Calculated properties

Q: What does DFT-r2SCAN give for Mn3Fe2RuAs3 [Amm2] (remark: doubtful: it includes the strain energy of another functional's geometry)?
A: The MnFeAs–MnRuAs mixing energy (P$\bar{6}$2m endmembers as reference) is 2.824 meV per atom.

Task: estimate the DFT (LDA) result for Ru$_{2}$FeMn$_{3}$As$_{3}$ [Amm2] (remark: doubtful: it includes the strain energy of another functional's geometry).
Answer: MnFeAs–MnRuAs mixing energy (P$\bar{6}$2m endmembers as reference) 3.531 meV per atom